B20 RuGe in P213, No. 198, n-type conduction; HSE06+SOC; peak thermoelectric power factor per relaxation time at 300 K: 41 ×10¹⁰ W/(m K² s); peak thermoelectric power factor per relaxation time at 600 K: 65 ×10¹⁰ W/(m K² s); peak thermoelectric power factor per relaxation time at 900 K: 74 ×10¹⁰ W/(m K² s)